crystal, symmetry, theory, result
rhombohedral Nb2CrFe3, "R-3m, No. 166", PBEsol, volume per atom 12.5 Å3/atom
Ga2SiTe, I-42d, TASK, computed largest gap near E_F 1.617 eV; computed energy of the lowest unoccupied state relative to the highest occupied state 1.617 eV